## SnAu₂Ni₂Ag (Imm2)
WC results
remark: doubtful: the cell and its end members may not have kept one structure
energy of mixing from AgNi4Sn and AgAu4Sn in the F-43m structure: 37.74 meV/atom